Simulation summary

[DFT-PBEsol] TiP-type HfP, (11-20) slab, 7.3-Å-thick slab: computed band gap = 0.00 eV
[DFT-PBE] Ba2SrTi3O9 (space group P4mm), neutral O vacancy (site 2 of 6), 30-atom cell: largest shift of a host atom = 0.355 Å
[MACE-MPA-0 (machine-learned potential)] hcp Re (space group P63/mmc), neutral O interstitial, 36-atom cell, from the pure elements: defect formation energy = 1.57 eV
[DFT-PBE] InSc3O6 (space group No. 146) (remark: doubtful: it includes the strain energy of another functional's geometry): energy of formation = -3.01 eV/atom